Simulation summary

amorphous HfO2 film surface with an areal OH density of 6.7/nm², reaction OctSH → C8H17S* + H* (by S-H scission; OctSH = 1-octanethiol), 2.39 nm² supercell; r²SCAN+rVV10 (remark: one patch of a glass that a learned potential made; the product is barely a minimum); newly formed H-O bond length in the product: 1.08 Å; newly formed S-Hf bond length in the product: 2.70 Å
non-crystalline RuO2 skin on Ru(0001) carrying 3.8 OH groups per nm² (native oxide of ruthenium, modelled), reaction Zr(NMe2)4 → C8H23N4Zr* + H* (by C-H scission; Zr(NMe2)4 = tetrakis(dimethylamido)zirconium), 1.57 nm² supercell; r²SCAN+rVV10 (remark: one patch of a glass that a learned potential made); newly formed H-O bond length in the product: 0.97 Å